First-principles data

Compound; Symmetry; System; Functional; Ionization potential (IP) [eV]; experiment
Rb2NaMnF6; I4/mmm; (100) surface, 11.7 Å film; HSE06; 7.1; -
Ba2AuO2I; R-3m; (11-20) face, 8.7 Å film; r²SCAN; 3.8; -
RbBr2Cl; Cm; (010) surface, 12.8 Å film; PBEsol; 6.4; -
InAl2N3; Cc; (010) face, 14.6 Å film; HSE06; 5.8; -
Ba2Bi2S5; C2/m; (100) face, 11.8 Å film; HSE06; 4.0; -
vacancy-ordered double perovskite Rb2ZrCl6; -; (111) face, 17.5 Å film; r²SCAN+rVV10; 7.2; -
BaO; P6_3/mmc; (10-10) face, 7.8 Å film; PBEsol; 2.8; BaO (Fm-3m): ionisation energy = 5 eV (photoemission threshold)
RaGa2Br6; -; sheet; HSE06; 7.5; -
CsZnAs; P-6m2; (11-20) surface, 4.2 Å film; vdW-DF3-opt1; 2.9; -
CaCuBi; -; (110)-oriented film, about 9 Å thick, with Mg for the outermost Ca; HSE06; 4.1; -
KNa2Sb; Fm-3m; (110) face, 13.6 Å film; HSE06; 3.5; -
HfAuN; R-3m; (11-20) surface, 10.5 Å film; HISS; 4.4; -
ordered CdSn0.5Si0.5As2; I-4; (100) face, 14.9 Å film; PBEsol; 4.8; -
ordered In0.5Ga0.5As; I-42d; (110) face, 10.4 Å film; HSE06; 5.3; -
SrTa2O6; -; (010)-oriented film, about 8 Å thick (on the ordered crystal's own axes), with Sb for the outermost Ta; sX-LDA; 8.1; -
Hf2Sn3S9Se; Cm; freestanding sheet, 2 layers; LDA; 6.4; -